Crystal; Symmetry; Method; Mean density of states in a window of roughly ±0.2 eV centred on EF [states/eV per atom]; Spin polarization near the Fermi level [%]; Largest local spin magnetic moment μ_spin [μB]
WCo4Rh4; Cm; r²SCAN; 0.902; -46.32; 2.042